First-principles data

## RuMg in P4/mmm
r2SCAN results
mean atomic volume: 15.7 Å³/atom

## Mo2Ti2C3 in C2/m
r2SCAN results
mean atomic volume: 11.3 Å³/atom

## IrRe6W in P-6m2
r2SCAN results
mean atomic volume: 14.8 Å³/atom

## LuSe2S in Cmcm
r²SCAN+rVV10 results
net magnetization: 0.00 μ_B/atom

## MgCaLiAsTe in P3m1
r2SCAN results
shear modulus: 32 GPa
elastic modulus: 77 GPa

## Tl4CaTe7 in P4/mbm, no spin
r²SCAN+rVV10 results
mean atomic volume: 31.8 Å³/atom

## Sn4CdMgSr2O12 in R3
HSE06 results
net magnetization: 0.00 μ_B/atom

## LiPo4Te3 in P3121
r²SCAN+rVV10 results
mean atomic volume: 33.5 Å³/atom

## Pt2K2Ge in P-3m1
r2SCAN results
mean atomic volume: 34.0 Å³/atom

## (20-23)-oriented β′-Mg9Si5 surface
r2SCAN results
work function φ: 4.02 eV

## Cu4TiTeSe3 in R3m, temperature: 300, bands: hse06, carriers: electrons, doping: 19
derived from AMSET without the carriers' screening of phonons (r²SCAN's bands fitted to HSE06's, with spin-orbit coupling), and from the phonons' Boltzmann equation (r²SCAN) results
maximum n-type thermoelectric figure of merit at 300 K using the computed κL: 0.31

## RhFeMgO4 in Imma
r²SCAN+U results
shear modulus: 72 GPa
elastic modulus: 191 GPa

## Tc3N2 in R-3m
r2SCAN results
reflectivity at 58.4 nm (TDDFT): 31.3 %
reflectivity at 30.4 nm (TDDFT): 0.43 %
TDDFT absorption depth at 58.4 nm: 4.3 nm
TDDFT absorption depth at 30.4 nm: 21.9 nm

## Ti6ZnN4 in Cmcm
anisotropic Eliashberg theory in r²SCAN results
superconducting transition temperature from anisotropic Eliashberg theory with the r2SCAN functional: 0.7 K

## (011)-oriented Cu3CoMnGd surface in Amm2
r2SCAN results
E_surf: 1.49 J/m^2

## Ge3N4 in Pmn21
r2SCAN results
formation energy per atom: -0.07 eV per atom
experiment: Ge3N4 (phase not stated): formation enthalpy -15.7 kcal/mol, or -0.0973 eV/atom (298 K)